Calculated properties

| crystal | system | method | remark | result |
|---|---|---|---|---|
| CH2CHCHC(ads) → CHCHCHC(ads) + H(ads) on the Ru(10-11) surface | - | harmonic transition-state theory on rev-vdW-DF2 | this method missed its lab check on barriers | 200 °C forward rate constant, log10(k/s⁻¹) 10.1; 300 °C forward rate constant, log10(k/s⁻¹) 10.7; 400 °C forward rate constant, log10(k/s⁻¹) 11.1; log₁₀(k_−1/s⁻¹), reverse step, per site with θ = 1 for each reacting adsorbate, T = 300 °C 5.7 |
| the reaction Al(acac)(CH3)2* → Al(CH3)2* + acac* on Al/Rh-terminated RhAl(110) | acac: acetylacetonate | harmonic transition-state theory on r2SCAN+rVV10//rev-vdW-DF2 | the same calculation in rev-vdW-DF2 missed its lab check on barriers; only an estimate, as no saddle converged | 200 °C forward rate constant, log10(k/s⁻¹) 1.3; 300 °C forward rate constant, log10(k/s⁻¹) 3.8; 400 °C forward rate constant, log10(k/s⁻¹) 5.6; log₁₀(k_−1/s⁻¹), reverse step, per site with θ = 1 for each reacting adsorbate, T = 300 °C 8.8; base-10 logarithm of the reactive sticking coefficient at 300 °C -1.3 |
| decomposition of surface-bound RhCl2 to surface-bound RhCl and Cl on Rh(211) with 5.6 coadsorbed CO per nm² | cell cross-section 1.07 nm^2 | harmonic transition-state theory on rev-vdW-DF2 | this method missed its lab check on clean surfaces' barriers | 200 °C forward rate constant, log10(k/s⁻¹) 8.5; 300 °C forward rate constant, log10(k/s⁻¹) 9.2; 400 °C forward rate constant, log10(k/s⁻¹) 9.7; log₁₀(k_−1/s⁻¹), reverse step, per site with θ = 1 for each reacting adsorbate, T = 300 °C 9.6 |
| reaction Ir(EtCp)(cod)* → Ir(cod)* + (EtCp)* on Ir(111) precovered with 3.7 NH per nm² | 1.61 nm² cell, cod: 1,5-cyclooctadiene | harmonic transition-state theory on RPBE//rev-vdW-DF2 | the search may have missed a lower arrangement of the layer; the saddle is mainly another motion than the bond's breaking; may be too fast, as any rise to the separated fragments isn't counted; the reactant is unbound in this method, so this means little | 200 °C forward rate constant, log10(k/s⁻¹) -7.0; 300 °C forward rate constant, log10(k/s⁻¹) -3.5; 400 °C forward rate constant, log10(k/s⁻¹) -1.0 |